According to r²SCAN, the (0001) surface of W2N (space group P63/mmc) has an E_vac − EF of 5.7 eV.
At the r²SCAN level, the (100) surface of Zr3NiPt2 (space group Cmcm) (no spin) shows an E_vac − EF of 3.9 eV.